Q: What does HSE06 give for a pair made of a C-on-Si antisite and a C self-interstitial in 4H-SiC (4H polytype, charge -1, spin 1/2, on the quasi-cubic site of Si, about Cs symmetry, nucleus: C with 4 Si at 1.86 to 1.89 Å, 4.29 Å from the atom with the most spin, mean of 2 alike)?
A: The principal ¹³C hyperfine value (smallest in size) is 9.44 MHz, the principal ¹³C hyperfine value (middle in size) is 9.54 MHz, the principal ¹³C hyperfine value (largest in size) is 12.6 MHz and the core-polarization part of the isotropic ¹³C hyperfine coupling is -0.74 MHz.